| Compound | Case | Theory | Remark | Result |
|---|---|---|---|---|
| bcc Mo(001) / Al-terminated CsCl-type RuAl(001) junction | listed from the bottom up, strained by up to 2.8%, close-packed rows parallel | r2SCAN meta-GGA | this method missed its lab check; an idealized interface; it has moments that may be an artifact | W_ad (RuAl on Mo) 4.12 J/m² |
| fcc Ir(111)/TiN(111)/fcc Ir(111) junction with 11 atomic layers of N-terminated rock-salt TiN | listed from the bottom up, matched at 16:13:16 surface cells, strained by up to 0.5%, each crystal's close-packed rows turned from the last one's by 14° then 14°, the two leads aligned | RPBE | the same calculation in r2SCAN missed its lab check; an idealized interface; a lower structure may exist | W_ad between the TiN and the upper Ir 1.17 J/m² |
| coincidence interface of Si-terminated CoSi2(111) with Ta-terminated WC-type TaN(0001) | matched at 7:12 surface cells, rotated by 10.9°, TaN strained by -2.2% and -2.2% | DFT (PBEsol) | the same calculation in r2SCAN missed its lab check; an idealized interface | W_adh 4.01 J/m² |
| fcc Ir(111)/TaN(111)/fcc Ir(111) junction with 11 atomic layers of Ta-terminated rock-salt TaN | listed from the bottom up, matched at 4:3:4 surface cells, strained by up to 0.7%, each crystal's close-packed rows turned from the last one's by 30° then 30°, the two leads twinned | RPBE | the same calculation in r2SCAN missed its lab check; an idealized interface | W_ad between the TaN and the upper Ir 5.33 J/m² |
| Cu(111)/Pt2Al3(11-20) heterointerface (fcc Cu, P-3m1 Pt2Al3) | listed from the bottom up, matched at 20:3 surface cells, strained by up to 1.1%, each crystal's close-packed rows turned from the last one's by 14° | DFT (PBEsol) | the same calculation in r2SCAN missed its lab check; an idealized interface | W_ad (Pt2Al3 on Cu) 2.56 J/m² |
| D022 Al3Nb(112) / 4 atomic planes of hcp Ru(0001) / D022 Al3Nb(112) junction | listed from the bottom up, matched at 3:13:3 surface cells, strained by up to 2.7%, each crystal's close-packed rows turned from the last one's by 19° then 19°, the two leads aligned | RPBE | the same calculation in r2SCAN missed its lab check; an idealized interface | work of adhesion of the interface between Ru and the upper Al3Nb 3.40 J/m² |
| fcc Cu(001) / Al-terminated CsCl-type NiAl(001) junction | listed from the bottom up, matched at 5:4 surface cells, strained by up to 0.7%, each crystal's close-packed rows turned from the last one's by 27° | r2SCAN meta-GGA | this method missed its lab check; an idealized interface | W_ad (NiAl on Cu) 2.87 J/m² |
| the bcc Mo(110) / L12 Al3Lu(111) junction | listed from the bottom up, matched at 18:4 surface cells, strained by up to 2.3%, close-packed rows parallel | r2SCAN meta-GGA | this method missed its lab check; an idealized interface | W_ad (Al3Lu on Mo) 3.71 J/m² |
| fcc Rh(111)/hcp Re(0001)/fcc Rh(111) junction with 4 atomic layers of Re | listed from the bottom up, strained by up to 1.7%, close-packed rows parallel, the two leads aligned | DFT (PBEsol) | the same calculation in r2SCAN missed its lab check; an idealized interface; a lower structure may exist | W_ad (Re/upper Rh) 6.04 J/m² |
| bcc Mo(110) / Y-terminated CrB-type YSi(010) junction | listed from the bottom up, matched at 14:6 surface cells, strained by up to 1.2%, each crystal's close-packed rows turned from the last one's by 6° | r2SCAN meta-GGA | this method missed its lab check; an idealized interface | W_ad (YSi on Mo) 2.16 J/m² |
| C40 TaSi2(0001) / 7 atomic planes of Ta-terminated rock-salt TaN(111) / C40 TaSi2(0001) junction | listed from the bottom up, matched at 3:7:3 surface cells, strained by up to 0.4%, each crystal's close-packed rows turned from the last one's by 17° then 17° | DFT (PBEsol) | the same calculation in r2SCAN missed its lab check; an idealized interface | adhesion work between TaN and the top TaSi2 4.99 J/m² |
| Ir(111)/MoSi2(110) heterointerface (fcc Ir, C11b MoSi2) | listed from the bottom up, matched at 3:1 surface cells, strained by up to 2.2%, close-packed rows parallel | r2SCAN meta-GGA | this method missed its lab check; an idealized interface | W_ad (MoSi2 on Ir) 4.61 J/m² |
| Cu(111) under a methylated silica monolayer that faces it with 4 Si–H groups per Si8O12 cell | a model of a low-k dielectric | rev-vdW-DF2 | not checked against measurements; an idealized interface | W_adh 0.171 J/m² |
| the coincidence interface of Ru(0001) with Ti-terminated TiN(111) | matched at 16:13 surface cells, rotated by 13.9°, TiN strained by 0.3% and 0.3% | r²SCAN+rVV10 | the same calculation in r2SCAN missed its lab check; an idealized interface | W_adh 5.83 J/m² |
| Al-terminated θ-CuAl2(110) / C54 TiSi2(001) junction | listed from the bottom up, strained by up to 1.4%, each crystal's close-packed rows turned from the last one's by 1°, with a the shortest axis and c the longest | RPBE | the same calculation in r2SCAN missed its lab check; an idealized interface; a lower structure may exist | work of adhesion per unit area for TiSi2 atop CuAl2 2.04 J/m² |
| fcc Ir(111) / Mo-terminated A15 Mo3Si(001) junction | listed from the bottom up, matched at 15:4 surface cells, strained by up to 1.1%, each crystal's close-packed rows turned from the last one's by 14° | RPBE | the same calculation in r2SCAN missed its lab check; an idealized interface | W_ad (Mo3Si on Ir) 4.63 J/m² |